We ran DFT (r2SCAN) on CaPdIn2 [Cmcm] (r2SCAN structure, axes a < c < b) and found that its (ρ₀λ)_a, constant mean free path is 15.9 ×10⁻¹⁶ Ω m², its resistivity–mean free path product for transport along b, constant-λ approximation is 21.2 ×10⁻¹⁶ Ω m², its c-axis ρ₀λ figure of merit in the constant-mean-free-path approximation is 12.4 ×10⁻¹⁶ Ω m² and its product of bulk resistivity and electron mean free path ρ0λ (constant λ, conductivity averaged over directions) is 15.8 ×10⁻¹⁶ Ω m².
When the gas-phase DEA reaction SiFBr3 + e⁻ → SiFBr2⁻ + Br is calculated with r2SCAN-D4//ωB97X-D3(BJ) (remark: not checked against measurements), the thermochemical onset at 0 K is 1.08 eV.
We ran HSE06 on r2SCAN geometries on an O atom (bonded to 3 In; 2.59 Å from the defect) at interstitial H (charge -1; as a hydroxyl; nearest metals In at 2.6 Å, In at 2.7 Å, In at 2.7 Å, In at 2.8 Å and In at 2.9 Å) in glassy In2O3 (remark: such values missed their lab check; a learned potential made the glass; it may ionize in a larger cell; metals trap two of the electrons, and in HSE06 such forms are almost never as stable as charge +1) and found that its ¹⁷O quadrupole coupling constant (C_Q) is 5.09 MHz.
When randomly placed P atoms on Si sites in NiSi2 [Fm-3m, #225] (mean over directions with stationary atoms, defect-to-lattice-site ratio 12.1:100, or 18% of the silicon positions) is calculated with LDA + Kubo-Greenwood on PBEsol geometries (remark: not checked against measurements), the residual electrical resistivity is 44.7 μΩ·cm and the residual electrical resistivity normalized by defect concentration is 3.7 μΩ cm per % of sites.
We ran r2SCAN+rVV10//rev-vdW-DF2 on the reaction MoCp2Cl2* + AlH2* → MoCp2Cl* + AlH2Cl* on Mo(110) (remark: this method puts whole depositions too far uphill) and found that its reaction energy with each species adsorbed separately is -3.26 eV.
When the reaction CH3NCH2* → CH3NCH* + H* on Si-terminated MnP-type RhSi(011) (axes b < a < c) is calculated with harmonic transition-state theory on r2SCAN+rVV10//rev-vdW-DF2 (remark: the same calculation in rev-vdW-DF2 missed its lab check on barriers), the log10 kf(200 °C) in s⁻¹ is 7.2, the log10 kf(300 °C) in s⁻¹ is 8.1, the log10 kf(400 °C) in s⁻¹ is 8.7, the log10 of the reverse reaction rate per site in s⁻¹ at unit coverages and 300 °C is 7.2 and the log10 of the probability of reaction per surface impingement from the gas at 300 °C is 0.0.
When the pre-reaction complex in the gas-phase reaction of MoOCl4 with cyclo[OSiH2OSiH2OSiH2OSiH2] to give MoO(OSiH2OSiH2OSiH2OSiH2Cl)Cl3 (singlet; second reactant: a molecular model of a siloxane ring of four Si; surface modeled: silica) is calculated with ωB97X-D3(BJ), the Mo-Cl internuclear distance for the bond broken in going from reactants to products is 2.29 angstrom, the Mayer bond order of the Mo–Cl bond broken in the reaction is 1.05, the Si-O internuclear distance for the bond broken in going from reactants to products is 1.68 angstrom, the Mayer bond order of the Si–O bond broken in the reaction is 0.94, the Mo–O separation for the bond created by the reaction is 2.58 angstrom and the Mo–O Mayer BO (bond made in the reaction) is 0.15.
When a Zn atom (neighbours O at 1.88, 1.90 and 1.97 Å; H at 1.66 Å; nearest metal Zn at 2.77 Å; 1.66 Å from the defect) at interstitial H (charge 0; as H on metal; nearest metals Zn at 1.7 Å, In at 2.2 Å, Zn at 2.3 Å, Zn at 2.7 Å and In at 3.2 Å) in amorphous In-Zn oxide (In:Zn = 1:2) is calculated with HSE06 on r2SCAN geometries (remark: a learned potential made the glass; the structure isn't a minimum in HSE06; the isotropic part lacks core polarization; this form is never the stable one in HSE06), the contact hyperfine coupling to the Zn-67 nucleus is -58.8 MHz, the ⁶⁷Zn HFC tensor principal value of least magnitude is -32.2 MHz, the intermediate-magnitude principal value of the ⁶⁷Zn hyperfine tensor is -65.6 MHz and the largest-magnitude principal value of the ⁶⁷Zn hyperfine tensor is -78.7 MHz.
When gaseous Co(NH2) (name: amidocobalt) is calculated with ωB97M-V without VV10//ωB97X-D3(BJ) (remark: not checked against measurements; spin-contaminated), the mean static electronic polarisability is 8.48 Å3.
We ran ωB97M-V/SMD//B3LYP-D4 on the aqueous oxidation of the Si-Ge bond of Si(OSiH3)3-GeH3 (a cluster model of SiGe under its native oxide) by HO2⁻ (3 further explicit waters, etchant at 1 mol/L, multistep oxidation) (remark: this method missed its lab check; ωB97M-V's barriers for Ge and SiGe are far above those from measured etch rates) and found that its gas-phase electronic contribution to ΔG‡ at 25 °C is 38.1 kJ mol⁻¹, its continuum solvation contribution to the Gibbs energy of activation at 25 °C is 9.3 kJ mol⁻¹, its zero-point energy contribution to the Gibbs free energy of activation at 25 °C is -5.2 kJ mol⁻¹, its thermal enthalpy contribution to the Gibbs free energy of activation at 25 °C is -0.2 kJ mol⁻¹ and its contribution of the entropy of activation to ΔG‡ at 25 °C (−TΔS‡) is -2.0 kJ mol⁻¹.
We ran DD-r2SCAN on B on Si's site next to interstitial Fe in diamond cubic Si [Fd-3m] (in its lowest form at each charge) and found that its relaxation volume of the defect with charge 0 is -12.7 Å3, its slope of the defect formation energy versus biaxial strain in the (001) plane (tensile positive) for charge state 0 is 100 meV/%, its lowest slope of formation energy vs. tensile strain among defect orientations, uniaxial stress along [110], charge 0 is 40 meV/% and its maximum ∂E_form/∂ε over orientations, uniaxial tension along [110] with lateral relaxation, charge state 0 is 53 meV/%.
We ran r2SCAN ΔSCF on r2SCAN+rVV10 geometries on a surface Zn atom (bonded to 3 O, and to I of the adsorbate; 0.9 Å below the adsorbate-free surface's top heavy atom; one of 3 alike) beside reacted SiH2I2 (split into H2ISi (on O) and I (on Zn)) on bare a-InGaZnO4 surface (coverage 0.86 × 10¹⁴ cm⁻²) (remark: its lab check passed, but had no case like this; one small patch, and a learned potential made the glass; its calibration, in a metal, may not carry over; other products may be lower) and found that its zinc 2p3/2 ionisation energy referred to the adsorbate-free surface's vacuum level after calibration against a single measured line is 1027.97 eV.
We ran RPBE//rev-vdW-DF2 on the surface reaction CoH* ⟶ Co* + H* on the Co/Si-terminated CoSi(100) slab (remark: this method puts whole depositions too far uphill) and found that its reaction energy with each species adsorbed separately is 0.42 eV.
We ran rev-vdW-DF2 on the splitting of surface-bound Si3H8 into adsorbed SiH3SiH2SiH2 and one hydrogen adatom on the silicon-terminated (111) face of C54-structure TiSi2 precovered with 8.8 extra silicon atoms per square nanometer (cell cross-section 1.36 nm^2) and found that its d(Si–H) at the transition state for the bond being cleaved is 1.75 angstrom, its imaginary frequency of the transition state (magnitude, rigid slab) is 350 cm^-1, its net adsorbate charge at the transition state from Bader analysis is -0.23 e and its change in forward activation energy on including zero-point energy is -0.09 eV.
We ran HSE06 ΔSCF on an O atom (bonded to 2 Si at 1.63 to 1.65 Å with an angle of 131°; 3.0 Å from the defect's centre; 0.9 Å into the amorphous SiO2 from the interface at the Si face (0001) of 4H-SiC) at a regular C-C bond with added H (charge -1; 0.5 Å into the 4H-SiC from the interface at the Si face (0001) of 4H-SiC) in a stack of model 4 of SiO2 on polar 4H-SiC surfaces (remark: atoms' shifts narrowly missed their lab check; one small model of the interface; the named bond stays whole, and another breaks) and found that its O 1s CLS vs. the same atom with the defect absent is -0.43 eV.
When the Si-Si pair (Si on Cu's site) in Cu [Fm-3m, #225] (supercell size: 108 sites) is calculated with DFT (r2SCAN) (remark: this method missed its lab check on indium's pairs in Cu and Ag; may not be converged with the k-mesh), the binding energy of the lowest-energy configuration found (positive = attractive) is 0.007 eV.